Task: estimate the r2SCAN+rVV10 result for TiBr4 adsorbate on TiN(111) capped with a saturated NH layer in place of the next N layer (intact molecule, surface coverage 1.08 nm^-2) (remark: an idealized termination).
Answer: Bader charge on the adsorbate (net, positive for electron loss) -0.59 e, work function change upon adsorption 2.50 eV and absolute net spin population of the adsorbate from Hirshfeld analysis 0.71 Bohr magnetons

Q: What does rev-vdW-DF2 give for COOH on Mo(321) with 10.8 preadsorbed F atoms per nm² (1.11 nm² surface supercell) (remark: the layer rearranges into a higher form than its reference, and a lower one may exist)?
A: The Bader charge on the adsorbate (net) is -0.65 e, the adsorption-induced work function change is 0.26 eV and the highest harmonic vibrational frequency of the adsorbate is 3436 1/cm.

Task: estimate the r2SCAN+rVV10 result for RuCp2 adsorbed on bare Pd(111) (coverage 0.95 per nm², intact) (remark: partly dissociated, with a bond stretched by over 18%).
Answer: Bader charge on the adsorbate (net, positive for electron loss) 0.27 e and work function change upon adsorption -1.50 eV

Task: estimate the r2SCAN+rVV10 result for a single nitrogen atom adsorbed on the clean α-Al2O3(1-102) surface (coverage of 0.82 nm⁻²).
Answer: Bader charge on the adsorbate (net, positive for electron loss) -0.53 e, E_vac(after adsorption) − E_vac(before adsorption) 0.41 eV and absolute net spin population of the adsorbate from Hirshfeld analysis 0.79 Bohr magnetons